Formula  Case  Functional  Remark  Energy relative to 0.5 perovskite BaTiO3 + 0.5 perovskite PbTiO3 [meV per formula unit]
perovskite-phase BaTiO3 with Pb occupying 4 of the Ba sites in 8 formula units  one SQS supercell, lattice and ions fully relaxed  DFT (PBEsol)  not checked against measurements  10.3